First-principles data

hybrid DFT (HSE06) predicts that Si migration by the interstitial mechanism in rhombohedral LaAlO3 (R-3c) (path: the lowest for long-range travel, charge +4) (remark: rough, as the host's stress is far from linear; depends on the cell's size; a rival form or path lies close; not checked against measurements) has a migration volume (positive if pressure raises the barrier) of 5.7 Å³, a slope of the migration barrier with tensile biaxial strain in the (001) plane of 93 meV/%, a slope of the migration barrier with tensile strain under uniaxial stress along [100] (minimum over orientations) of -88 meV/% and a slope of the migration barrier with tensile strain under uniaxial stress along [100] (maximum over orientations) of 102 meV/%.